TaNbCrFe in P4mm, No. 99 by r2SCAN → length of lattice vector a 3.088 Å, unit-cell parameter c 6.106 Å, calculated density 10.89 g/cm^3, mean NN distance 2.661 Å, shortest interatomic distance 2.661 Å
WIr$_8$ in I4/mmm, No. 139 by PBEsol → mean density of states in a window of roughly ±0.4 eV centred on E$_F$ 0.794 states/eV per atom
VIrAl$_2$ in Fm$\bar{3}$m, No. 225 by LDA → V/N 13.5 A^3/atom
PbCd5S6 in Pm, neutral S vacancy (site 4 of 6), 24-atom cell by r2SCAN → average outward movement of the atoms coordinating the defect site -0.193 Å, largest displacement of a host atom 0.766 Å